Simulation summary

Formula	Space group	Case	Theory	Typical Cu–Cu NN distance [Å]	Typical distance d(Cu–Al) to the closest Al atom [Å]	Typical Al–Al NN distance [Å]
Cu2Al3	P-3m1, #164	random distribution of Cu on the Al sublattice, Al-site fraction 10%, overall site fraction 6.0/100	GGA-PBEsol	2.58	2.44	2.77